DFT results

| crystal | symmetry | system | theory | remark | result |
|---|---|---|---|---|---|
| amorphous InGaO_x (In/Ga = 1/5) | - | In atom (bonded to 5 O and 1 H; to 6 O without the defect; 1.97 Å from the defect) at an O vacancy holding one H (charge +1; as H on metal; the missing O was bonded to 1 In and 2 Ga; nearest metals Ga at 1.7 Å, In at 2.1 Å, Ga at 2.3 Å, Ga at 3.2 Å and Ga at 3.4 Å) | HSE06 on r2SCAN geometries | such values missed their lab check, which had only other elements; a learned potential made the glass | quadrupole coupling C_Q of ¹¹⁵In 360 MHz |
| bare W(110) | - | ordered monolayer of the carboxylic acid C8H8O2 (R-COOH → RCOO* + ½ H2, R = benzyl), 4.72 molecules per nm², 2 per cell | optB88-vdW on rev-vdW-DF2 geometries | not checked against measurements; a carboxylate has bent over, and binds through its carbon too | reaction energy per molecule (from the uncoated surface and the gas, negative if favourable) -2.82 eV |
| TiTaN2 | I41/amd | Pd migration by the vacancy mechanism, an ordered alloy, on N's site, paired with a vacancy of N | r2SCAN | - | Bader charge of Pd (in the lowest state) -1.15 e; magnetic moment of Pd (in the lowest state) 0 μB; relaxation volume (in the lowest state) 11.3 Å³; shortest Pd-Ti distance (in the lowest state) 2.32 Å; shortest Pd-Ta distance (in the lowest state) 2.47 Å; shortest Pd-N distance (in the lowest state) 2.91 Å |
| pristine Mo(110) | - | band of the rock of CH3 bonded to N (mixed with the antisymmetric N-C stretch of CH3 bonded to N; the 4th highest in wavenumber of 4 such; one mode per cell) at the reacting site before the step NMe2* → NMe* + CH3* (earlier: NMe2 is adsorbed alone), slab model with a cell area of 1.1 nm² | r2SCAN+rVV10 | - | share of the named motion in the band 45 % |